DFT results

Calculations on the Si_C-Ti_Si complex in 4H-SiC (4H polytype, charge +3, spin 1/2, on the quasi-cubic site of C and the quasi-cubic site of Si, about Cs symmetry, nucleus: Si with 4 C at 1.88 to 1.91 Å, 5.08 Å from the atom with the most spin, mean of 2 alike) with DFT-HSE06 (remark: the ground state is unsure; the isotropic part lacks core polarization) yield an isotropic ²⁹Si hyperfine coupling a of -13.0 MHz and an axial ²⁹Si hyperfine coupling b (A∥ = a + 2b) of -2.37 MHz.